Simulation summary

defect complex of Sn_Ga and H near the interface of amorphous Al2O3 on amorphous InGaZnO4 (a-InGaZnO4 side of interface 1, d = 2.5 Å) was studied in r2SCAN (remark: one site in one model; includes a wider rearrangement of the stack; not checked against measurements), where its binding energy of H relative to interstitial H at 4.7 Å into the amorphous InGaZnO4, positive for bound, E_F at the a-InGaZnO4 VBM equals -0.31 eV, its E_bind (> 0 if bound) relative to interstitial H 4.7 Å into amorphous InGaZnO4, E_F at mid-gap (a-InGaZnO4) equals -0.31 eV and its H binding energy relative to interstitial H 4.7 Å into a-InGaZnO4, positive if bound, E_F at the CBM of a-InGaZnO4 equals -0.31 eV.